DFT (r2SCAN) run on beta-cristobalite SiO2 [I-42d], Br_{O} defect, on 1 of 16 sublattice sites finished: total spin magnetic moment of the cell = 1 Bohr magnetons, maximum local spin moment = 0.087 Bohr magnetons